First-principles data

P42/mnm FeGa3(001) on P63/mmc YCuO2(11-22) by r2SCAN+rVV10 -> work of separation 1.94 J/m², shortest distance across 1.86 Å, interface dipole 0.378 eV
F-43m AlP (110) covered by Fm-3m Au (111), fit 3 by r2SCAN+rVV10 (remark: this method failed a lab check: work of separation) -> work of separation 1.47 J/m²
C2/m As2Te3(001) on Pna21 CdP2(100) by r2SCAN+rVV10 -> work of separation 0.451 J/m², shortest distance across 2.35 Å, interface dipole -0.00804 eV
amorphous Nb2Zr2O9 on 4H-SiC by r²SCAN (remark: a learned potential made the glass) -> insulator density 4.16 g/cm³, insulator's optical permittivity 3.97
rutile-type TiO2 (100) covered by Pt (001) by r2SCAN+rVV10 (remark: this method failed a lab check: a work of adhesion's change between two substrates) -> work of separation 0.870 J/m², work of adhesion (at most twice the metal's surface energy) 0.868 J/m², contact angle 131 degrees
P6_3/mmc MoTe2 (0001) covered by Fm-3m PbSe (100), fit 2 by r2SCAN+rVV10 -> work of separation 0.387 J/m², shortest distance across 3.77 Å, interface dipole -0.0431 eV
P-6m2 WC (10-10) contact to Pnma SrHfO3 (010) by r2SCAN+rVV10 with HSE06 band edges (remark: this method failed a lab check: a barrier's change between two metals on one substrate) -> electron barrier 3.03 eV, hole barrier 2.71 eV
Zr-terminated CaZrO3 (010) covered by Sn (100) by r2SCAN+rVV10 -> spacing 2.34 Å